triclinic Sc2BaSe4O12 (space group P-1), substitutional Bi on the Se site (site 2 of 2), 1/8 substitution by r2SCAN → cell spin magnetic moment 1 μB, maximum local spin moment 0.291 μB
Sc3In3Ga2N8 (space group P2/m), neutral Sc vacancy (site 2 of 2), 32-atom cell by r²SCAN+D3(BJ)-ATM (remark: doubtful: the moment doesn't fit the electron count, so bands are partly filled on this k-mesh) → cell spin magnetic moment 2.821 μB, maximum local spin moment 0.252 μB
rhombohedral GaTlF6 (space group R-3), substitutional Zn on the Ga site, 1/4 substitution by HSE06 → cell spin magnetic moment 1 μB
orthorhombic Cd2Mg2SeTe3 (space group Pmm2), neutral missing Cd atom (next to 2 Se and 2 Te), 32-atom supercell by PBEsol (remark: doubtful) → cell spin magnetic moment 0.288 μB, maximum local spin moment 0.055 μB
cubic InNiZrLi (space group F-43m), neutral missing In atom, 32-atom supercell by PBEsol → cell spin magnetic moment 1.074 μB, maximum local spin moment 0.098 μB
trigonal Mg2SiO4 (space group P-3m1), substitutional Fe on the Si site, 1/6 substitution by r²SCAN+SOC → cell spin magnetic moment 3.999 μB, maximum local spin moment 3.275 μB, maximum magnitude of the site-projected orbital moment 0.017 μB
monoclinic TiBaO3 (space group Pm), neutral missing O atom (next to 2 Ti), 30-atom supercell by PBEsol (remark: doubtful: the moment doesn't fit the electron count, so bands are partly filled on this k-mesh) → cell spin magnetic moment 1.378 μB, maximum local spin moment 0.164 μB
monoclinic ScLi3B2O6 (space group P21/c), substitutional F on the O site (site 3 of 3), 1/24 substitution by r²SCAN+D3(BJ) → cell spin magnetic moment 1 μB, maximum local spin moment 0.355 μB
monoclinic CrBaSeO6 (space group C2), neutral interstitial Cu, 27-atom supercell by MS0 (remark: doubtful) → cell spin magnetic moment 7 μB, maximum local spin moment 2.764 μB
orthorhombic GaInSe2 (space group Pmma), substitutional Pb on the In site, 1/8 substitution by rVV10 (remark: doubtful) → cell spin magnetic moment 0.333 μB, maximum local spin moment 0.040 μB
monoclinic SnCaK2O4 (space group P2/m), neutral Ca on the Sn site, 32-atom supercell by TASK → cell spin magnetic moment 2 μB, maximum local spin moment 0.375 μB
trigonal Pt4TiSe8Te2 (space group P3m1), neutral missing Pt atom (site 1 of 4), 45-atom supercell by HSE06+D3(BJ) → cell spin magnetic moment 2.258 μB, maximum local spin moment 0.294 μB
cubic Co7Ti4Ge6 (space group Im-3m), substitutional Sb on the Co site (6-fold site), 1/14 substitution by r2SCAN (remark: doubtful: two programs disagree under PBEsol) → cell spin magnetic moment 18.04 μB
rhombohedral MnPbMg2O6 (space group R3), substitutional Sb on the Mg site (site 1 of 2), 1/8 substitution by MS-PBEl (remark: doubtful: the moment doesn't fit the electron count, so bands are partly filled on this k-mesh) → cell spin magnetic moment 11.89 μB, maximum local spin moment 2.822 μB
rhombohedral AgNCO (space group R-3), substitutional Cr on the Ag site, 1/6 substitution by r²SCAN+rVV10 → cell spin magnetic moment 5 μB, maximum local spin moment 3.582 μB
2H-SiC (space group P63mc), H substituting for Si, 1 in 24 by AM05 → cell spin magnetic moment 1 μB, maximum local spin moment 0.416 μB
trigonal ZnMg3Si2O8 (space group P-3m1), substitutional Ga on the Si site, 1/6 substitution by PBEsol+D3 → cell spin magnetic moment 0.962 μB, maximum local spin moment 0.118 μB
orthorhombic VNbO5 (space group Pnma), substitutional Sc on the Nb site, 1/4 substitution by DD-PBE0 → cell spin magnetic moment 2 μB, maximum local spin moment 0.503 μB
hexagonal Bi2Ge3O9 (space group P63/m), substitutional Sr on the Bi site, 1/4 substitution by LDA → cell spin magnetic moment 0.999 μB, maximum local spin moment 0.125 μB
rhombohedral TaFeMg2O6 (space group R3), neutral missing O atom (site 1 of 2), 40-atom supercell by r2SCAN (remark: not the ground state) → cell spin magnetic moment 18 μB, maximum local spin moment 3.926 μB
beta-GaSe, substitutional Ti on the Ga site, 1/16 substitution by r²SCAN+D3(BJ)-ATM → cell spin magnetic moment 1 μB, maximum local spin moment 0.786 μB
stannite-type SnHgCu2Te4, substitutional Fe on the Cu site, 1/8 substitution by BLYP (remark: doubtful: the moment doesn't fit the electron count, so bands are partly filled on this k-mesh) → cell spin magnetic moment 3.37 μB, maximum local spin moment 3.094 μB
KNa2YCl6 (space group R3), neutral Cl vacancy (site 1 of 2), 30-atom cell by r²SCAN+D3(BJ) → cell spin magnetic moment 1 μB, maximum local spin moment 0.146 μB
orthorhombic TaK7As4 (space group Pmn21), neutral missing As atom (6-fold site), 24-atom supercell by PBE0 → cell spin magnetic moment 1 μB, maximum local spin moment 0.546 μB